compound; space group; functional; optical absorption edge at 1 μm⁻¹ (direct transitions only) [eV]; computed absorption onset relative to the band gap [eV]; optical absorption edge at 10 μm⁻¹ (direct transitions only) [eV]; direct contribution to the absorption coefficient at 589 nm [per μm]; ideal solar cell efficiency for a 0.5 μm thick absorber with direct absorption only [%]
KTaWO6; Ima2; r²SCAN shifted to the HSE06 gap; 5.04; 0.28; 5.15; 0.00; 0.0
CaBi2O6; P-31m; r²SCAN shifted to the HSE06 gap; 2.88; 0.25; 3.67; 0.00; 5.3